Simulation summary

At the AM05 level, tin incorporated on the magnesium sublattice (Sn_Mg) in MgBa3O (Pm-3m, #221) (1 out of 8) shows an electronic DOS in a window of about ±0.4 eV centered on the Fermi energy of 0.883 states/eV per atom.

At the DFT-r2SCAN level, cobalt incorporated on the iridium sublattice (Co_Ir) (next to 6 Ga and 7 Ir) in GaIr2 (P2/m, #10) (1 out of 16) shows an electronic DOS in a window of about ±0.4 eV centered on the Fermi energy of 0.557 states/eV per atom.

At the DFT-r2SCAN level, arsenic incorporated on the titanium sublattice (As_Ti) in C11b PdTi2 (1 out of 18) shows an electronic DOS in a window of about ±0.4 eV centered on the Fermi energy of 0.746 states/eV per atom.

At the DFT-PBEsol level, In4CuMg (I4/mcm, #140) shows an electronic DOS in a window of about ±0.4 eV centered on the Fermi energy of 0.301 states/eV per atom.

According to DFT (LDA), V4Co3CaO12 (Im-3, #204) has an electronic DOS in a window of about ±0.4 eV centered on the Fermi energy of 0.969 states/eV per atom, a degree of spin polarisation around E_F of -43.03 % and a largest on-site spin moment of 1.695 μ_B.

At the HSEsol level, Ti5NbC6 (P2/m, #10) shows an electronic DOS in a window of about ±0.4 eV centered on the Fermi energy of 0.160 states/eV per atom.

According to HSE06+D3(BJ), Sb substituting for Te (site 1 of 4) in Zr2TaNbTe8 (P-3m1) (1 in 24) has an electronic DOS in a window of about ±0.4 eV centered on the Fermi energy of 0.390 states/eV per atom.

According to MS-B86bl, VZrHfSe6 (R3, #146) (remark: doubtful) has an electronic DOS in a window of about ±0.4 eV centered on the Fermi energy of 0.454 states/eV per atom.

According to mBEEF, Ru2CaAs2 (I4/mmm, #139) has an electronic DOS in a window of about ±0.4 eV centered on the Fermi energy of 0.321 states/eV per atom.

At the DFT-r2SCAN level, a neutral C vacancy in Ta4SnC2As (P-6m2) (32-atom cell) shows an electronic DOS in a window of about ±0.4 eV centered on the Fermi energy of 0.372 states/eV per atom.

At the r2SCAN+D3(BJ) level, tungsten incorporated on the niobium sublattice (W_Nb) (site 2 of 2) in Nb2TiPtS8 (P3m1, #156) (1 out of 8) shows an electronic DOS in a window of about ±0.4 eV centered on the Fermi energy of 0.347 states/eV per atom.

According to HSE12s, a neutral titanium-on-hafnium antisite defect (Ti_Hf) (site 2 of 2) in TiHf3N4 (P4/mmm, #123) (calculated in a cell of 32 atoms) has an electronic DOS in a window of about ±0.4 eV centered on the Fermi energy of 0.327 states/eV per atom.

According to DFT-HSE06, bismuth incorporated on the niobium sublattice (Bi_Nb) (site 2 of 2) in beta-Pt3Nb (1 out of 8) has an electronic DOS in a window of about ±0.4 eV centered on the Fermi energy of 0.324 states/eV per atom.

At the DFT-r2SCAN level, tin incorporated on the zinc sublattice (Sn_Zn) in Zn3Mg5 (P6_3/mcm, #193) (1 out of 12) shows an electronic DOS in a window of about ±0.4 eV centered on the Fermi energy of 0.350 states/eV per atom.

At the DFT-r2SCAN level, beta′-Mg9Si5 shows an electronic DOS in a window of about ±0.4 eV centered on the Fermi energy of 0.067 states/eV per atom.

According to OFR2, tungsten incorporated on the hafnium sublattice (W_Hf) in Ga5RuHf (P4/mmm, #123) (1 out of 4) has an electronic DOS in a window of about ±0.4 eV centered on the Fermi energy of 0.378 states/eV per atom.